Q: What does WC give for MgCd2ZnSe4 in No. 82 ((001) plane strained biaxially by -1.2%)?
A: The effective mass of electrons is 0.10 m₀.

Q: What does r2SCAN give for Hf2ZrTiO8 in No. 111 ((001) plane strained biaxially by -1.2%)?
A: The effective mass of electrons is 2.13 m₀.

Q: What does PBEsol give for Sc3In3AlN7 in No. 8 ((001) plane strained biaxially by +2%) (remark: doubtful)?
A: The effective mass of electrons is 0.50 m₀.

Q: What does mBJ give for BiSbO4 in No. 65 (at the lattice parameters of BiVO4)?
A: The effective mass of electrons is 0.61 m₀.

Q: What does r2SCAN give for Sc4AlGaN6 in No. 12 ((001) plane strained biaxially by +2.4%)?
A: The effective mass of electrons is 0.40 m₀.

Task: estimate the r2SCAN+D3(BJ) result for SrCaTi2O6 in No. 121 (remark: doubtful).
Answer: effective mass of electrons 0.83 m₀

Task: estimate the LDA result for Zn2PI in No. 156.
Answer: effective mass of electrons 0.18 m₀

Q: What does PBE give for SnGeSeTe in No. 160 ((11-20) plane strained biaxially by +1%) (remark: doubtful)?
A: The effective mass of electrons is 0.38 m₀.

Task: estimate the LAK result for ScCu2InO4 in No. 10.
Answer: effective mass of electrons 0.64 m₀

Task: estimate the PBEsol result for HfO2 in No. 152 (under +1.5% shear between [11-20] and [1-100]).
Answer: effective mass of electrons 0.61 m₀

Q: What does PBEsol give for ZnCr2O4 in No. 141?
A: The effective mass of electrons is 0.91 m₀.

Task: estimate the PBEsol result for LiPb2O6I in No. 225 ((111) plane strained biaxially by +3%).
Answer: effective mass of electrons 0.86 m₀